With DD-PBE0 on HSE06 geometries, we obtain for the nitrogen-nitrogen pair (N_i–N_i) in AlN (charge -1, spin 1/2, about C1 symmetry, nucleus: N with 2 N at 1.33 to 1.43 Å and 2 Al at 1.80 to 2.04 Å, part of the defect, 1.33 Å from the atom with the most spin) an isotropic hyperfine parameter A_iso of ¹⁴N of 5.68 MHz, a ¹⁴N anisotropic hyperfine constant b (A∥ = a + 2b) of 12.5 MHz, a ¹⁴N nuclear quadrupole coupling constant of 4.16 MHz and a Voronoi spin population of the atom of 0.211 electrons.